First-principles data

Sn2Ge3Pb3 (P3m1) was studied in DFT (PBE), where its polycrystalline shear modulus in the Voigt-Reuss-Hill approximation equals 15.13 GPa, its Hill-averaged Young's modulus equals 39.61 GPa, its elastic modulus C<sub>11</sub> equals 53.84 GPa, its elastic modulus C<sub>12</sub> equals 26.50 GPa, its elastic modulus C<sub>13</sub> equals 21.35 GPa and its elastic modulus C<sub>33</sub> equals 65.76 GPa. CsPbClI2 (P4/mmm) was studied in MACE-MPA-0 (machine-learned potential), where its polycrystalline shear modulus in the Voigt-Reuss-Hill approximation equals 7.02 GPa, its Hill-averaged Young's modulus equals 18.56 GPa, its elastic modulus C<sub>11</sub> equals 37.98 GPa, its elastic modulus C<sub>12</sub> equals 4.28 GPa, its elastic modulus C<sub>13</sub> equals 7.19 GPa and its elastic modulus C<sub>33</sub> equals 42.88 GPa. Within PET-OMat-S (machine-learned potential), WVHf<sub>3</sub>C<sub>5</sub> (R3m) is found to have a polycrystalline shear modulus in the Voigt-Reuss-Hill approximation of 179.9 GPa, a Hill-averaged Young's modulus of 440.1 GPa, an elastic modulus C<sub>11</sub> of 492.5 GPa, an elastic modulus C<sub>12</sub> of 146.0 GPa, an elastic modulus C<sub>13</sub> of 158.0 GPa and an elastic modulus C<sub>33</sub> of 475.1 GPa. HgVLu (Fmm2) was studied in DFT (PBEsol), where its polycrystalline shear modulus in the Voigt-Reuss-Hill approximation equals 33.63 GPa, its Hill-averaged Young's modulus equals 89.10 GPa, its largest atomic spin magnetic moment equals 2.485 Bohr magnetons, its ν<sub>VRH</sub> equals 0.325, its polycrystalline longitudinal sound velocity equals 3.333 km s⁻¹ and its transverse wave speed c<sub>T</sub> in a polycrystalline solid equals 1.698 km s⁻¹. Within PBE+D3(BJ), Mg<sub>2</sub>PBr (R3m) is found to have a polycrystalline shear modulus in the Voigt-Reuss-Hill approximation of 11.36 GPa, a Hill-averaged Young's modulus of 30.48 GPa, an elastic modulus C<sub>11</sub> of 69.73 GPa, an elastic modulus C<sub>12</sub> of 40.51 GPa and an elastic modulus C<sub>13</sub> of 14.73 GPa. Within EAM (force field), Ni<sub>4</sub>PdCoFe<sub>2</sub> (C2/m) is found to have a polycrystalline shear modulus in the Voigt-Reuss-Hill approximation of 58.64 GPa, a Hill-averaged Young's modulus of 155.6 GPa, a ν<sub>VRH</sub> of 0.327, a polycrystalline longitudinal sound velocity of 5.019 km s⁻¹, a transverse wave speed c<sub>T</sub> in a polycrystalline solid of 2.545 km s⁻¹ and a θ<sub>D</sub> from the mean sound velocity of 373.7 K. Within MACE-MPA-0 (machine-learned potential), PbRu3O8 (C2/m) is found to have a polycrystalline shear modulus in the Voigt-Reuss-Hill approximation of 62.86 GPa, a Hill-averaged Young's modulus of 167.5 GPa, a ν<sub>VRH</sub> of 0.332, a polycrystalline longitudinal sound velocity of 5.817 km s⁻¹, a transverse wave speed c<sub>T</sub> in a polycrystalline solid of 2.916 km s⁻¹ and a θ<sub>D</sub> from the mean sound velocity of 425.9 K. Within MACE-MPA-0 (machine-learned potential), L12 Ir<sub>3</sub>Nb is found to have a polycrystalline shear modulus in the Voigt-Reuss-Hill approximation of 202.3 GPa, a Hill-averaged Young's modulus of 514.5 GPa, an elastic modulus C<sub>11</sub> of 607.4 GPa, an elastic modulus C<sub>12</sub> of 259.0 GPa, an elastic modulus C<sub>44</sub> of 223.5 GPa and a ν<sub>VRH</sub> of 0.271. HgS<sub>2</sub> (Pa-3) was studied in PET-MAD-S 1.6 (machine-learned potential) (remark: doubtful: the cell is unstable against strain in DFT), where its polycrystalline shear modulus in the Voigt-Reuss-Hill approximation equals 5.94 GPa, its Hill-averaged Young's modulus equals 17.14 GPa, its elastic modulus C<sub>11</sub> equals 51.15 GPa, its elastic modulus C<sub>12</sub> equals 49.44 GPa, its elastic modulus C<sub>44</sub> equals 15.93 GPa and its ν<sub>VRH</sub> equals 0.443. Al<sub>3</sub>NiRu<sub>4</sub>Ti<sub>2</sub> (P4mm) was studied in PET-OMat-S (machine-learned potential), where its polycrystalline shear modulus in the Voigt-Reuss-Hill approximation equals 97.76 GPa, its Hill-averaged Young's modulus equals 250.1 GPa, its elastic modulus C<sub>11</sub> equals 324.8 GPa, its elastic modulus C<sub>12</sub> equals 127.2 GPa, its elastic modulus C<sub>13</sub> equals 112.3 GPa and its elastic modulus C<sub>33</sub> equals 345.1 GPa. Within SevenNet-0 (machine-learned potential), AlB4N5 (R3m) is found to have a polycrystalline shear modulus in the Voigt-Reuss-Hill approximation of 184.4 GPa, a Hill-averaged Young's modulus of 470.8 GPa, an elastic modulus C<sub>11</sub> of 648.7 GPa, an elastic modulus C<sub>12</sub> of 229.6 GPa, an elastic modulus C<sub>13</sub> of 155.9 GPa and an elastic modulus C<sub>33</sub> of 786.1 GPa. Within DFT-LDA, diamond (C) is found to have a polycrystalline shear modulus in the Voigt-Reuss-Hill approximation of 528.3 GPa, a Hill-averaged Young's modulus of 1138 GPa, an elastic modulus C<sub>11</sub> of 1058 GPa, an elastic modulus C<sub>12</sub> of 144.0 GPa and an elastic modulus C<sub>44</sub> of 581.9 GPa. As measured, it has a shear modulus of 535 GPa (diamond), a Young's modulus of 1000 GPa (diamond, type IIa), a C11 of 1076 GPa (diamond, 300 K), a C12 of 125 GPa (cubic, single crystal) and a C44 of 578 GPa (diamond, single crystal, 298 K, adiabatic). Within GFN1-xTB (tight binding), ordered AlP<sub>0.75</sub>As<sub>0.25</sub> (Amm2) is found to have a polycrystalline shear modulus in the Voigt-Reuss-Hill approximation of 35.65 GPa, a Hill-averaged Young's modulus of 91.40 GPa, a ν<sub>VRH</sub> of 0.282, a hardness (Vickers, empirical estimate) of 5.383 GPa, a polycrystalline longitudinal sound velocity of 6.628 km s⁻¹ and a transverse wave speed c<sub>T</sub> in a polycrystalline solid of 3.652 km s⁻¹. Within DFT (PBE), Li2TaVO6 (R-3) (on the lattice of Li2TaAsO6) is found to have a polycrystalline shear modulus in the Voigt-Reuss-Hill approximation of 97.11 GPa, a Hill-averaged Young's modulus of 243.8 GPa, an elastic modulus C<sub>11</sub> of 291.2 GPa, an elastic modulus C<sub>12</sub> of 62.93 GPa and an elastic modulus C<sub>13</sub> of 126.8 GPa. FeRu (R-3m) was studied in PET-OMat-S (machine-learned potential) (remark: not the ground state), where its polycrystalline shear modulus in the Voigt-Reuss-Hill approximation equals 97.15 GPa, its Hill-averaged Young's modulus equals 232.7 GPa, its energy per atom referenced to the P4/nmm structure equals 64.56 meV/atom, its ν<sub>VRH</sub> equals 0.197, its polycrystalline longitudinal sound velocity equals 5.048 km s⁻¹ and its transverse wave speed c<sub>T</sub> in a polycrystalline solid equals 3.100 km s⁻¹. ordered W<sub>0.5</sub>Mo<sub>0.5</sub>Te<sub>2</sub> (P-6m2) was studied in rev-vdW-DF2, where its polycrystalline shear modulus in the Voigt-Reuss-Hill approximation equals 32.02 GPa, its Hill-averaged Young's modulus equals 75.90 GPa, its elastic modulus C<sub>11</sub> equals 129.6 GPa, its elastic modulus C<sub>12</sub> equals 28.64 GPa and its elastic modulus C<sub>13</sub> equals 11.82 GPa. Within MACE-MPA-0 (machine-learned potential), Nb5O12 (C2) (remark: doubtful: it relaxed to a cell whose proportions differ from the given one's by over 8%) is found to have a polycrystalline shear modulus in the Voigt-Reuss-Hill approximation of 18.50 GPa and a Hill-averaged Young's modulus of 44.27 GPa. Within PET-OMat-S+D3(BJ) (machine-learned potential), In3GaS4 (P3m1) (on the lattice of In3GaSe4) is found to have a polycrystalline shear modulus in the Voigt-Reuss-Hill approximation of 8.00 GPa, a Hill-averaged Young's modulus of 17.54 GPa, an elastic modulus C<sub>11</sub> of 58.81 GPa, an elastic modulus C<sub>12</sub> of 9.40 GPa, an elastic modulus C<sub>13</sub> of -2.32 GPa and an elastic modulus C<sub>33</sub> of 0.48 GPa. ZrLi<sub>2</sub>SO<sub>6</sub> (R3) was studied in PET-OMat-S+D3(BJ) (machine-learned potential), where its polycrystalline shear modulus in the Voigt-Reuss-Hill approximation equals 102.5 GPa, its Hill-averaged Young's modulus equals 251.7 GPa, its elastic modulus C<sub>11</sub> equals 277.1 GPa, its elastic modulus C<sub>12</sub> equals 49.01 GPa, its elastic modulus C<sub>13</sub> equals 118.0 GPa and its elastic modulus C<sub>33</sub> equals 269.1 GPa. AlIn<sub>2</sub>N<sub>2</sub>As (Pm) was studied in PET-OMat-S (machine-learned potential), where its polycrystalline shear modulus in the Voigt-Reuss-Hill approximation equals 35.29 GPa and its Hill-averaged Young's modulus equals 93.07 GPa. ordered PbS<sub>0.5</sub>Se<sub>0.5</sub> (C2/m) was studied in MACE-MPA-0 (machine-learned potential), where its polycrystalline shear modulus in the Voigt-Reuss-Hill approximation equals 22.62 GPa and its Hill-averaged Young's modulus equals 58.34 GPa. Within PET-OMat-S (machine-learned potential), Cr (Im-3m) is found to have a polycrystalline shear modulus in the Voigt-Reuss-Hill approximation of 117.9 GPa, a Hill-averaged Young's modulus of 296.6 GPa, an elastic modulus C<sub>11</sub> of 418.7 GPa, an elastic modulus C<sub>12</sub> of 96.43 GPa and an elastic modulus C<sub>44</sub> of 95.51 GPa. Measurements on it find a shear modulus of 117 GPa (bcc), a Young's modulus of 279 GPa (293 K), a C11 of 350 GPa (bcc, single crystal, 298 K), a C12 of 67.8 GPa (bcc, single crystal, 298 K) and a C44 of 99 GPa (bcc, 298 K). ordered Si<sub>0.5</sub>Ge<sub>0.5</sub> (R-3m) was studied in Tersoff (force field), where its polycrystalline shear modulus in the Voigt-Reuss-Hill approximation equals 55.70 GPa, its Hill-averaged Young's modulus equals 137.5 GPa, its elastic modulus C<sub>11</sub> equals 169.7 GPa, its elastic modulus C<sub>12</sub> equals 48.97 GPa, its elastic modulus C<sub>13</sub> equals 39.87 GPa and its elastic modulus C<sub>33</sub> equals 178.4 GPa. HfZr2S6 (P-3m1) was studied in MACE-MPA-0 (machine-learned potential), where its polycrystalline shear modulus in the Voigt-Reuss-Hill approximation equals 58.39 GPa, its Hill-averaged Young's modulus equals 142.3 GPa, its elastic modulus C<sub>11</sub> equals 271.7 GPa, its elastic modulus C<sub>12</sub> equals 50.10 GPa, its elastic modulus C<sub>13</sub> equals 8.07 GPa and its elastic modulus C<sub>33</sub> equals 138.3 GPa.